DFT results

[HSE06+D3(BJ)] ErHCl (R-3m): magnetic moment = 1.01 Bohr magnetons per atom
[CHGNet 0.3.0 (machine-learned potential)] BaVRuO6 (P312) (remark: not the ground state; without LO-TO splitting): highest Γ-point phonon frequency = 655 1/cm
[SevenNet-l3i5 (machine-learned potential)] Au3Cu (Pm-3m), Rh substituting for Cu, 1 in 8: substitution energy E_sub = 0.71 eV
[hybrid DFT (HSE06)] Zn2SeMoO7 (P21), arsenic-for-oxygen substitution (AsO) (site 6 of 7), on 1 of 28 sublattice sites: unit-cell edge length a = 5.194 Å, unit cell dimension b = 8.922 Å, unit-cell parameter c = 7.532 Å, mean shortest interatomic distance from the doping site = 2.418 Å, lattice volume change on a per-atom basis = 9.714 %
[DFT (r2SCAN)] NiGe (nickel germanide), (10-10) slab, approx. thickness 10 Å, Co instead of the outermost Ni: DOS within ~0.2 eV of EF = 0.698 states/eV per atom
[DFT-PBEsol] NiRhY4 (C2/c), (0 0 1) surface plane, 5.0 Å thick: calculated energy band gap = 0.00 eV
[DFT-PBEsol] Zn2Hg3MgS6 (Cm), neutral sulfur-site vacancy (VS) (next to 3 Hg and 1 Zn), 36-atom simulation cell: calculated maximum gap around the Fermi energy = 1.154 eV, calculated highest occupied to lowest unoccupied eigenvalue gap = 1.154 eV
[DFT-PBEsol] Hg2Al5In3Sb8Te2 (Pm): me* = 0.03 m₀
[r2SCAN+SOC] Al4Ag3AuSr2 (P-4m2), neutral strontium self-interstitial (Sr_i), 30-atom simulation cell: DOS within ~0.4 eV of EF = 0.405 states/eV per atom
[DFT-PBEsol] GaCdY (Cmcm): DOS within ~0.4 eV of EF = 0.562 states/eV per atom
[optB88-vdW] In5HfLu2 (Cmmm): DOS within ~0.4 eV of EF = 0.637 states/eV per atom
[DFT (r2SCAN)] Pd2Ni12Ge7 (P-6), neutral Ge vacancy (site 3 of 3), 42-atom cell: average outward breathing displacement of the defect's nearest neighbours = -0.101 Å, max. displacement of host atoms = 0.281 Å
[HSEsol] AgGdSi (P-62m), (10-10) surface plane, 18.1 Å thick (remark: doubtful: it includes the strain energy of another functional's geometry): E_surf = 1.62 J m-2
[DFT-PBEsol] ilmenite nickel titanate (R-3), manganese-for-titanium substitution (MnTi), 25% Mn-doped (remark: not the ground state): calculated maximum gap around the Fermi energy = 0.537 eV, calculated highest occupied to lowest unoccupied eigenvalue gap = 0.537 eV
[DFT (LDA)] AlGa3AsSb3 (P1), germanium-for-antimony substitution (GeSb) (site 2 of 3), on 1 of 12 sublattice sites (remark: doubtful: it includes the strain energy of another functional's geometry): substitution energy E_sub = 0.65 eV
[AM05] Al4ScY (F-43m), magnesium-for-scandium substitution (MgSc), on 1 of 8 sublattice sites (remark: doubtful: it includes the strain energy of another functional's geometry): substitution energy E_sub = 1.42 eV